Simulation summary

Q: What does r²SCAN+rVV10 give for Cd₁₃TeS₁₂ (#148)?
A: The net magnetic moment is 0.00 μB/atom.

Task: estimate the r²SCAN result for SrAl₂C₂ (#62).
Answer: net magnetic moment 0.00 μB/atom

Q: What does r²SCAN give for ZnV₂O₆ (#2)?
A: The net magnetic moment is 0.00 μB/atom.

Q: What does r²SCAN+rVV10 give for CsTi₂ZnSb₅ (#65)?
A: The net magnetic moment is 0.00 μB/atom.